First-principles data

Compound & System & Functional & Remark & Isotropic hyperfine constant a of iron-57 [MHz] & Axial component T of the ⁵⁷Fe hyperfine tensor (A∥ = a$_{iso}$ + 2T) [MHz] \\
\hline
GaN & complex formed by a Fe substitutional on Ga and an As substitutional on N, charge +2, spin 5/2, about Cs symmetry, nucleus: Fe with 3 N at 1.91 Å and 1 As at 2.32 Å, part of the defect and with the most spin & PBEsol on HSE06 geometries & transition-metal guests' couplings missed their lab check; a state with opposed spins is lower; not HSE06's ground state; not a gapped ground state in this method; the orbital term is left out, and may be large & -7.65 & -2.74 \\